Simulation summary

Formula & System & Theory & Remark & Thermodynamic threshold energy at 0 K [eV] \\
\hline
AlH2⁺ + CF3 + 2e⁻ channel in electron ionization of gas-phase AlH2(CF3) & - & B2GP-PLYP-D3(BJ)//ωB97X-D3(BJ) & not checked against measurements & 10.39 \\
gas-phase dissociative electron attachment e⁻ + Cp → C5H4 (SMILES [C]1C=CC=C1) + H⁻ & parent molecule: cyclopentadienyl radical & CCSD(T)//ωB97X-D3(BJ) & not checked against measurements & 4.09 \\
the gas-phase dissociative electron attachment e⁻ + AsH(vinyl) → AsH + C2H3⁻ & - & r2SCAN-D4//ωB97X-D3(BJ) & not checked against measurements & 2.47 \\
gas-phase dissociative electron attachment e⁻ + Sn(CH2tBu)Cl3 → SnCl3⁻ + CH2tBu & - & r2SCAN-D4//ωB97X-D3(BJ) & not checked against measurements & -1.41 \\
the gas-phase dissociative electron attachment e⁻ + TaCl4(dmae) → TaCl4 + dmae⁻ & dmae: 2-dimethylaminoethoxo & B2GP-PLYP-D3(BJ)//ωB97X-D3(BJ) & not checked against measurements & 3.49 \\
the gas-phase dissociative ionization e⁻ + InMe2(OH2) → InMe(OH2) + CH3⁺ + 2 e⁻ & - & PBE0-D3(BJ)//ωB97X-D3(BJ) & not checked against measurements & 11.16 \\
gas-phase dissociative ionization e⁻ + InCl3(OMe2) → InCl3⁺ + Me2O + 2 e⁻ & - & ωB97M-V//ωB97X-D3(BJ) & not checked against measurements & 12.06 \\
gas-phase reaction e + HfCl2Br → HfCl2 + Br⁺ + 2e & - & CCSD(T)//ωB97X-D3(BJ) & not checked against measurements; spin-contaminated & 16.08 \\
the gas-phase dissociative ionization e⁻ + V(CF3)Cl3 → V(CF3)Cl2⁺ (rearranged) + Cl + 2 e⁻ & - & ωB97M-V//ωB97X-D3(BJ) & not checked against measurements & 11.25 \\
gas-phase ion-pair formation e⁻ + NiCp2 → NiCp⁺ + Cp⁻ + e⁻ & - & r2SCAN-D4//ωB97X-D3(BJ) & not checked against measurements & 8.72 \\
gas-phase dissociative electron attachment e⁻ + CF3CHFCF3 → i-C3F7 + H⁻ & parent molecule: 1,1,1,2,3,3,3-heptafluoropropane & r2SCAN-D4//ωB97X-D3(BJ) & not checked against measurements & 3.40 \\
gas-phase ion-pair formation e⁻ + Al(allyl)Me2 → AlMe2⁺ + allyl⁻ + e⁻ & - & CCSD(T)//ωB97X-D3(BJ) & not checked against measurements & 8.65 \\
production of NCO⁻ plus ScCl2 by dissociative attachment of a free electron to vapor-phase ScCl2(NCO) & - & PBE0-D3(BJ)//ωB97X-D3(BJ) & not checked against measurements & 1.85 \\
MoCl4 + F⁻ channel of DEA to gaseous MoFCl4 & - & PBE0-D3(BJ)//ωB97X-D3(BJ) & not checked against measurements & 0.01 \\
the gas-phase dissociative electron attachment e⁻ + NHiPr → iPr⁻ + NH & parent molecule: isopropylaminyl radical & ωB97M-V//ωB97X-D3(BJ) & not checked against measurements & 3.61 \\
Br-atom loss on electron ionization of gaseous YOBr (products: YO⁺ + Br + 2 e⁻) & - & CCSD(T)//ωB97X-D3(BJ) & not checked against measurements & 10.15 \\